## ordered Ba0.5Sr0.5Ti0.5Hf0.5O3 (I-4, No. 82), (110) plane strained biaxially by +1%
DFT (PBEsol) results
cell length c: 8.152 angstrom
crystal density: 6.882 g/cc
average distance from each atom to its closest neighbor: 2.136 angstrom
smallest first-neighbour distance of titanium: 1.952 angstrom
longest Ti–neighbour distance in the first coordination sphere: 2.005 angstrom
strain component in the direction normal to (110): -0.597 %

## ZrMo3Te8 (Pm), +2.4% uniaxial strain along [001], other dimensions held
vdW-DF-C09 results
computed energy band gap: 0.00 eV

## Ag3Cu2CoSn2 (R3m, No. 160)
DFT (PBEsol) results
crystal density: 9.721 g/cc
average distance from each atom to its closest neighbor: 2.688 angstrom
lattice parameter a: 4.466 angstrom
cell length c: 22.16 angstrom
average distance from the Co site to its 8 nearest neighbors: 2.720 angstrom

## RhCuAl6 (P-6m2, No. 187), at 2.5 GPa
WC results
computed energy band gap: 0.00 eV

## GaAl2P2As (Cm, No. 8)
r2SCAN meta-GGA results
remark: doubtful: it includes the strain energy of another functional's geometry
formation energy: -0.62 eV atom⁻¹

## Cd2SSe (P3m1), -1.5% biaxial strain in the (11-20) plane
DFT (PBE) results
computed energy band gap: 0.65 eV

## geikielite (MgTiO3), (0001) plane strained biaxially by -1%
DFT (PBEsol) results
computed energy band gap: 3.56 eV
expt.: unstrained MgTiO3 (geikielite, R-3): band gap = 3.7 eV

## B2NP (P-4m2, No. 115)
MACE-MPA-0 (machine-learned potential) results
remark: doubtful: it relaxed to a cell whose proportions differ from the given one's by over 8%
formation energy: -0.31 eV atom⁻¹